First-principles data

* trigonal Ga₃PAsSb (P3m1): HSE06 calculated band gap 0.31 eV
* monoclinic Ta₃Hf₂Mo₃C₈ (P2/m): PBEsol D(E) averaged from about 0.4 eV below to about 0.4 eV above EF 0.330 states/eV per atom
* hexagonal Zn₃N₂ (P6₃/mmc): LDA volume 11.2 A^3/atom
* cubic PdV₃ (Pm-3m): WC D(E) averaged from about 0.2 eV below to about 0.2 eV above EF 1.662 states/eV per atom, mean Fermi speed 2.691 10⁵ m/s